First-principles data

## unsupported (001) nanosheet comprising 4 cationic layers of t-HfO2 (P42/nmc), Miller indices referred to a 3.6 × 3.6 × 5.2 Å cell, 2 H2O adsorbed per 25 Å² surface cell on each side
HSE06 on r2SCAN+rVV10 geometries results
remark: not checked against measurements; the film left that phase as it relaxed, and what it became depends on the search; sensitive to the arrangement of H; the k-mesh can miss a band edge
ionisation energy (mean of both faces): 7.09 eV
electron affinity (mean of both faces): 0.82 eV
calculated band gap (counting any surface states): 6.27 eV